Computed values

Crystal & Symmetry & Theory & Result & experimental value \\
\hline
Pt$_2$TlBi$_3$ & #6 & r²SCAN with spin-orbit coupling & mean spin splitting at the Fermi level in r2SCAN 189 meV & - \\
Pd$_2$AuIn & #139 & DFT (PBEsol) & resistivity at 300 K of a square wire 8 nm wide 12.5 μΩ cm & - \\
pyrochlore AgSbO$_3$ & - & DFT (r2SCAN) & electronic permittivity 4.25; lowest optical vibration -39 cm⁻¹; highest vibration at Γ, with the longitudinal shift 824 cm⁻¹ & - \\
bronze-phase TiO$_2$ & - & hybrid DFT (HSE06) & calculated band gap 4.35 eV & band gap 3.0 eV (TiO2 (B), n-type) \\